Calculated properties

HSE06 (VASP, free layers: 2, k points: 18, layers: 4) run on oxygen on Al(111) at -3% strain finished: energy of adsorption of oxygen at 1/4 ML surface coverage = -4.31 eV, adsorption energy of oxygen on increasing the coverage from 1/4 to 1/2 ML = -4.40 eV, change in surface work function upon adsorption of 1/4 ML = -0.06 eV
the mean of r2SCAN and BEEF-vdW run on oxygen on Tc_ML/Rh(111) finished: energy of adsorption of oxygen at 1/4 ML surface coverage = -3.64 eV, vertical vibrational frequency of oxygen at a coverage of 1/4 monolayer = 503 cm-1, ΔE_swap of the top two layers with O adsorbed = 0.37 eV atom⁻¹
the mean of r2SCAN and BEEF-vdW run on chemisorbed O on 1 ML of Re on Ru-covered Pt(111) strained by +2% finished: energy of adsorption of oxygen at 1/4 ML surface coverage = -3.72 eV, change in surface work function upon adsorption of 1/4 ML = 0.00 eV, ΔE_swap of the top two layers with O adsorbed = 0.032 eV atom⁻¹
HSE06 (VASP, free layers: 2, layers: 4) run on O/Ir(1 ML)/Ru/Ir(111) system subjected to +1% strain finished: energy of adsorption of oxygen at 1/4 ML surface coverage = -1.39 eV, change in surface work function upon adsorption of 1/4 ML = 0.35 eV
BEEF-vdW (VASP, free layers: 3, k points: 16, layers: 7) run on O/Ag(111) (ε = +5%) finished: energy of adsorption of oxygen at 1/4 ML surface coverage = -0.68 eV, adsorption energy of oxygen on increasing the coverage from 1/4 to 1/2 ML = 0.4 eV
the mean of r2SCAN and BEEF-vdW run on chemisorbed O on 1 ML of Ti on Ir-covered Pt(111) strained by +0.6% finished: energy of adsorption of oxygen at 1/4 ML surface coverage = -6.67 eV, change in surface work function upon adsorption of 1/4 ML = 0.18 eV, ΔE_swap of the top two layers with O adsorbed = 0.96 eV atom⁻¹
HSE06 (VASP, free layers: 2, k points: 12, layers: 4) run on oxygen on a monolayer of Pd on Rh on Ru(0001) finished: energy of adsorption of oxygen at 1/4 ML surface coverage = -0.54 eV, change in surface work function upon adsorption of 1/4 ML = 0.93 eV
r2SCAN (VASP, free layers: 2, k points: 12, layers: 4) run on O/Ir(111) (ε = +1.3%) finished: energy of adsorption of oxygen at 1/4 ML surface coverage = -1.80 eV, change in surface work function upon adsorption of 1/4 ML = 0.13 eV
the mean of r2SCAN and BEEF-vdW run on oxygen on the (110) face of iron with a layer of cobalt just beneath the top atomic layer finished: energy of adsorption of oxygen at 1/4 ML surface coverage = -3.31 eV, vertical vibrational frequency of oxygen at a coverage of 1/4 monolayer = 460 cm-1, ΔE_swap of the top two layers with O adsorbed = 0.24 eV atom⁻¹
HSE06 (our DFT code) run on O/Ni(1 ML)/Co/Ni(111) system subjected to +2% strain finished: energy of adsorption of oxygen at 1/4 ML surface coverage = -2.31 eV, change in surface work function upon adsorption of 1/4 ML = 1.46 eV
the mean of r2SCAN and BEEF-vdW run on chemisorbed O on 1 ML of Ni on Cu-covered Zn(0001) strained by -3% finished: energy of adsorption of oxygen at 1/4 ML surface coverage = -2.74 eV, ΔE_swap of the top two layers with O adsorbed = 0.33 eV atom⁻¹
r2SCAN (VASP, free layers: 2, k points: 12, layers: 4) run on O adsorbed on monolayer Os on Au(111) under -3% strain finished: energy of adsorption of oxygen at 1/4 ML surface coverage = -3.61 eV